Simulation summary

CuGaSeS (#9), (11$\bar{1}$) surface plane, top layer Cu, then S, from the bulk band edges | r²SCAN | conduction band minimum below the vacuum level 4.28 eV
YCu2O4 (C2/c), (111) surface, ending in Cu over O, from the bulk band edges | HSE | conduction band minimum below the vacuum level 4.10 eV
AgInTeS (Cc), (110) surface, ending in Ag over Te, from the bulk band edges | r²SCAN+rVV10 | conduction band minimum below the vacuum level 4.80 eV
kyawthuite (BiSbO$_4$), (11$\bar{1}$) surface plane, top layer O, then Bi and O, from the bulk band edges | HSE | conduction band minimum below the vacuum level 2.96 eV
α-HgI2 (P42/nmc), (114) surface, ending in half a plane of I over half a plane of Hg, half a plane of I and I, from the bulk band edges | r²SCAN+rVV10 | conduction band minimum below the vacuum level 4.91 eV
MnFeTe$_2$ (#115), (001) surface plane, top layer Te, then MnFe, from the bulk band edges | HSE | conduction band minimum below the vacuum level 3.97 eV
Ca$_2$AlTaO$_6$ (#14), (10$\bar{1}$) surface plane, top layer half a plane of O, then half a plane of O, O, Ca$_2$AlTa, O and 2 O, from the bulk band edges | r²SCAN | conduction band minimum below the vacuum level 2.37 eV
Ba$_2$ReO$_5$ (#62), (100) surface plane, top layer BaO$_2$ (out of BaReO$_2$), then O, Re (out of BaReO$_2$) and BaO, from the bulk band edges | r²SCAN | conduction band minimum below the vacuum level 2.26 eV